Simulation summary

compound  system  functional  remark  quadrupole coupling C_Q of ¹⁷O [MHz]
a-InGaZnO4 (cooling rate 270 K/ps)  O atom (bonded to 1 In, 1 Ga and 1 Zn at 1.83 to 2.04 Å), pristine structure from quench run 3  HSE06 on r²SCAN geometries  such values missed their lab check; a learned potential made the glass  6.25